Computed values

amorphous Ge$_{15}$As$_{10}$Te$_{46}$Se$_{29}$ was studied in r2SCAN (remark: a learned potential made the glass), where its zero-frequency dielectric constant equals 17.6.
amorphous 35.2Sc$_2$O$_3$–24.8Ta$_2$O$_5$–40HfO$_2$ (mol%) was studied in r2SCAN (remark: a learned potential made the glass), where its zero-frequency dielectric constant equals 18.5.
Within r2SCAN, amorphous 49Ga$_2$O$_3$-29Al$_2$O$_3$-22In$_2$O$_3$ (mol%) (remark: a learned potential made the glass) is found to have a zero-frequency dielectric constant of 11.6.
Within r2SCAN, amorphous 50.4Nb$_2$O$_5$–34.6SiO$_2$–15GeO$_2$ (mol%) (remark: a learned potential made the glass) is found to have a zero-frequency dielectric constant of 13.1.
Within r2SCAN, amorphous Si$_{44}$Te$_{38}$Se$_{18}$ (remark: a learned potential made the glass) is found to have a zero-frequency dielectric constant of 9.20.
amorphous 29.7In$_2$O$_3$-26.6Ga$_2$O$_3$-43.8ZnO (mol%) was studied in r2SCAN (remark: a learned potential made the glass), where its zero-frequency dielectric constant equals 13.9.
amorphous 44.9Al$_2$O$_3$–37.7HfO$_2$–17.4TiO$_2$ (mol%) was studied in r2SCAN (remark: a learned potential made the glass), where its zero-frequency dielectric constant equals 13.0.
Within r2SCAN, amorphous 26.6In$_2$O$_3$–50.6SnO$_2$–22.8WO$_3$ (mol%) (remark: a learned potential made the glass) is found to have a zero-frequency dielectric constant of 14.9.
amorphous 48.5HfO$_2$–21.2Ta$_2$O$_5$–30.3SiO$_2$ (mol%) was studied in r2SCAN (remark: a learned potential made the glass), where its zero-frequency dielectric constant equals 13.9.
Within r2SCAN, amorphous Si65La35 oxynitride with 55% N (remark: a learned potential made the glass) is found to have a zero-frequency dielectric constant of 15.0.
Within r2SCAN, amorphous Si$_{25}$Se$_{61}$S$_{14}$ (remark: a learned potential made the glass) is found to have a zero-frequency dielectric constant of 5.70.
amorphous 46In$_2$O$_3$-54ZnO (mol%) was studied in r2SCAN (remark: a learned potential made the glass), where its zero-frequency dielectric constant equals 14.7.
Within r2SCAN, amorphous 76SnO$_2$–14WO$_3$–10ZnO (mol%) (remark: a learned potential made the glass) is found to have a zero-frequency dielectric constant of 14.1.
amorphous 78.5HfO$_2$–10.5Al$_2$O$_3$–11ZrO$_2$ (mol%) was studied in r2SCAN (remark: a learned potential made the glass), where its zero-frequency dielectric constant equals 17.9.
amorphous In55Ga33Zn12 oxide was studied in r2SCAN (remark: a learned potential made the glass), where its zero-frequency dielectric constant equals 15.7.
amorphous 88.3SiO$_2$–11.7Al$_2$O$_3$ (mol%) was studied in r2SCAN (remark: a learned potential made the glass), where its zero-frequency dielectric constant equals 4.27.
amorphous As35Ge9Se56 was studied in r2SCAN (remark: a learned potential made the glass), where its zero-frequency dielectric constant equals 10.1.
amorphous 26.6La$_2$O$_3$–17.3Sc$_2$O$_3$–33.1TiO$_2$–23ZrO$_2$ (mol%) was studied in r2SCAN (remark: a learned potential made the glass), where its zero-frequency dielectric constant equals 22.2.
Within r2SCAN, amorphous 63.9Ga$_2$O$_3$–36.1SnO$_2$ (mol%) (remark: a learned potential made the glass) is found to have a zero-frequency dielectric constant of 12.5.
Within r2SCAN, amorphous Ge$_{28}$Se$_{72}$ (remark: a learned potential made the glass) is found to have a zero-frequency dielectric constant of 8.10.
amorphous 44.9Ta$_2$O$_5$–55.1ZnO (mol%) was studied in r2SCAN (remark: a learned potential made the glass), where its zero-frequency dielectric constant equals 17.6.
amorphous As$_{21}$Ge$_{21}$Se$_{49}$S$_9$ was studied in r2SCAN (remark: a learned potential made the glass), where its zero-frequency dielectric constant equals 9.64.
Within r2SCAN, amorphous Hf$_{0.75}$Al$_{0.25}$O$_{1.607}$N$_{0.179}$ (remark: a learned potential made the glass) is found to have a zero-frequency dielectric constant of 17.5.
amorphous 46HfO$_2$–39.1BaO–14.9La$_2$O$_3$ (mol%) was studied in r2SCAN (remark: a learned potential made the glass), where its zero-frequency dielectric constant equals 18.4.